First-principles data

crystal & system & method & remark & bond dissociation energy at 0 K [eV] \\
\hline
gas-phase dissociation RuCp(allyl) → Ru(allyl) + Cp & - & B2GP-PLYP-D3(BJ)//ωB97X-D3(BJ) & not checked against measurements & 4.66 \\
the gas-phase dissociation AlH(nBu) → AlH + nBu & - & B2GP-PLYP-D3(BJ)//ωB97X-D3(BJ) & not checked against measurements & 1.77 \\
gas-phase dissociation AuCl(CNMe) → AuCl + CNMe & CNMe: methyl isocyanide & CCSD(T)//ωB97X-D3(BJ) & not checked against measurements & 2.82 \\
gas-phase dissociation AlH(NHtBu) → AlH + NHtBu & - & r2SCAN-D4//ωB97X-D3(BJ) & not checked against measurements & 2.97 \\
gas-phase bond fission of SnH(OH)₃ yielding Sn(OH)₃ + H & - & ωB97M-V//ωB97X-D3(BJ) & not checked against measurements & 3.04 \\
gas-phase dissociation GeCl4(NHMe2) → GeCl3(NHMe2) + Cl & - & PBE0-D3(BJ)//ωB97X-D3(BJ) & not checked against measurements & 3.20 \\
gas-phase dissociation MnMe(CO)3 → MnMe(CO)2 + CO & - & r2SCAN-D4//ωB97X-D3(BJ) & not checked against measurements; a ground state's spin is unsure & 1.70 \\
loss of CO from MnH(CO)₅ to give MnH(CO)₄ in the gas phase & - & ωB97M-V//ωB97X-D3(BJ) & not checked against measurements & 1.71 \\
loss of OH from Cu(OH)₂ to give Cu(OH) in the gas phase & - & r2SCAN-D4//ωB97X-D3(BJ) & not checked against measurements; the double hybrid and the other functionals disagree & 3.45 \\
gas-phase dissociation GaF3(NHMe2) → GaF3 + HNMe2 & - & ωB97M-V//ωB97X-D3(BJ) & not checked against measurements & 1.82 \\
gas-phase dissociation OSiMe3 → SiMe3 + O & parent molecule: trimethylsiloxyl radical & r2SCAN-D4//ωB97X-D3(BJ) & not checked against measurements & 5.00 \\
gas-phase dissociation Ir(acac)(C4H6) → Ir(C4H6) + acac & acac: acetylacetonato, ligand: butadiene & r2SCAN-D4//ωB97X-D3(BJ) & not checked against measurements & 5.16 \\
gas-phase dissociation SnMe(NH2) → Sn(NH2) + CH3 & - & CCSD(T)//ωB97X-D3(BJ) & not checked against measurements & 2.46 \\
gas-phase dissociation Co(acac)2 → Co(acac) + acac & acac: acetylacetonato & B2GP-PLYP-D3(BJ)//ωB97X-D3(BJ) & not checked against measurements; spin-contaminated; an electronic state is unsure & 5.14 \\
gas-phase dissociation Ru(allyl)Br → Ru(allyl) + Br & - & r2SCAN-D4//ωB97X-D3(BJ) & not checked against measurements & 3.84 \\
loss of CF₃ from C₅F₁₀O to give (CF₃)₂CFCO in the gas phase & parent molecule: perfluoro(3-methyl-2-butanone) & r2SCAN-D4//ωB97X-D3(BJ) & not checked against measurements & 3.19 \\